Simulation summary

Task: estimate the AFQMC on cohesion (against r²SCAN+rVV10) result for wurtzite GaAs (P63mc).
Answer: auxiliary-field quantum Monte Carlo correction to the cohesive energy -0.09 eV/atom

Task: estimate the AFQMC on cohesion (against r²SCAN) result for stannite-type silver zinc tin sulfide.
Answer: auxiliary-field quantum Monte Carlo correction to the cohesive energy 0.05 eV/atom

Q: What does AFQMC on cohesion (against r²SCAN) give for AlSI (Pca2_1)?
A: The auxiliary-field quantum Monte Carlo correction to the cohesive energy is 0.12 eV/atom.

Task: estimate the AFQMC on cohesion (against r²SCAN) result for Rb2Ca(TeO3)2 (R-3m).
Answer: auxiliary-field quantum Monte Carlo correction to the cohesive energy -0.04 eV/atom

Q: What does AFQMC on cohesion (against r²SCAN) give for Mg2WO5 (magnesium tungsten oxide) (Cmcm)?
A: The auxiliary-field quantum Monte Carlo correction to the cohesive energy is -0.07 eV/atom.

Q: What does AFQMC on cohesion (against r²SCAN) give for Cs2NaTlF6 (cesium sodium thallium fluoride) (Fm-3m)?
A: The auxiliary-field quantum Monte Carlo correction to the cohesive energy is 0.01 eV/atom.

Task: estimate the AFQMC on cohesion (against r²SCAN) result for Ca5P8 (C2/m).
Answer: auxiliary-field quantum Monte Carlo correction to the cohesive energy -0.06 eV/atom

Q: What does AFQMC on cohesion (against r²SCAN+rVV10) give for HgZnSeS (R3m)?
A: The auxiliary-field quantum Monte Carlo correction to the cohesive energy is -0.13 eV/atom.

Q: What does AFQMC on cohesion (against r²SCAN+rVV10) give for CsBaF3 (cesium barium fluoride) (R3c)?
A: The auxiliary-field quantum Monte Carlo correction to the cohesive energy is -0.11 eV/atom.

Q: What does AFQMC on cohesion (against r²SCAN+rVV10) give for Sn4TeS3 (Pm)?
A: The auxiliary-field quantum Monte Carlo correction to the cohesive energy is -0.04 eV/atom.

Task: estimate the AFQMC on cohesion (against r²SCAN+rVV10) result for KAg2Cl3 (potassium silver chloride) (P-3m1).
Answer: auxiliary-field quantum Monte Carlo correction to the cohesive energy -0.10 eV/atom

Q: What does AFQMC on cohesion (against r²SCAN) give for ordered BeGe0.5Si0.5P2 (I-4)?
A: The auxiliary-field quantum Monte Carlo correction to the cohesive energy is 0.05 eV/atom.